Simulation summary

r²SCAN+rVV10 run on (0 1 0)-oriented TiCoNi4Al4 surface (No. 8), 8.1 Å film finished: surface energy = 2.1 J/m2